Simulation summary

We ran r2SCAN molecular dynamics on the recoil ejection of Mo from the surface of one-layer MoS2 with 8.6 S atoms per nm² replaced by O (0 K, 1.40 nm² cell, Mo kicked outward along the normal, 3 Mo-S and 3 Mo-O bonds to the surface, 1.63 Å below the topmost atom) (remark: not checked against measurements) and found that its outward E_kin of MoO after escape (estimate for 16.31 eV recoil) is 1.21 eV and its outward E_kin of MoO after escape (estimate for 19.12 eV recoil) is 3.88 eV.